First-principles data

According to r2SCAN+rVV10, Ag16In15NbTe24Se8 [P1] (remark: the magnetic order is undecided) has a net magnetic moment of 0.03 μB/atom.

According to DFT (r2SCAN), C14 Laves phase Cu3Mg2Si has a mean energy of a set of vacancies of 1.20 eV.

At the DFT (r2SCAN) level, monoclinic SiC6P2H18Cl4 [P2_1/c] shows an electronic permittivity by r2SCAN of 2.83.

At the DFT (r2SCAN) level, rhombohedral titanium oxide (Ti3O2) [R-3c] shows a formation energy of -2.26 eV/atom.